Simulation summary

compound	space group	case	method	CBM effective mass [m_e]
WTeO₆	#99	-	vdW-DF-cx	0.31
Cu₂InAlO₄	#12	ε = +1% along [100], all other strain components zero	DFT (PBE)	0.51
BaSnS2	P21/c	-	DFT-LDA	0.35
Pb₂TiSnO₆	#25	-	DFT (PBEsol)	0.59
A-type La₂O₃	-	-4.5% isotropic strain within the (11-20) plane	r2SCAN meta-GGA	1.09
WMo₃S₃Se₅	#156	-	PBE+D3(BJ)	0.53
PbSb₂O₆	#166	P = 4.5 GPa	DFT (PBE)	2.48
α-Ge₃N₄	-	-2.4% isotropic strain within the (0001) plane	DFT (PBEsol)	0.26
PbZnI₄	#156	+1.2% isotropic strain within the (0001) plane	PBE+D3(BJ)	0.49
CuBiBr₂I₂	#10	P = 3 GPa	PBE+D3(BJ)	0.38
CdSnSiGeO₇	#1	+1.2% [010] uniaxial strain	mBJ	0.40
MgSn5O6	P4mm	-	DFT-LDA	0.40